DFT results

Calculations on the initial uptake of HfCl4 after the inhibitor butanethiol (100 Pa; a layer with a one-molecule gap in each cell wherever it stays) on OH-terminated amorphous MoO₃ (4.1 groups/nm², a model for natively oxidized Mo) relative to OH-terminated amorphous SiO₂ (4.1 groups/nm²) (10 Pa precursor partial pressure) with transition-state theory on HSE06-D3(BJ)//r2SCAN+rVV10 (no better than guessing on published processes) (remark: r2SCAN+rVV10 missed its lab check on sticking probabilities; first steps on ideal surfaces, not a film's selectivity; one patch of a glass that a learned potential made; the slab has a lower form; this approach missed its lab check on selectivity) yield a log₁₀(r(oxidised Mo)/r(SiO₂)), T = 150 °C of 0.0, a log₁₀(r(oxidised Mo)/r(SiO₂)), T = 250 °C of -0.1 and a log₁₀(r(oxidised Mo)/r(SiO₂)), T = 350 °C of -0.1.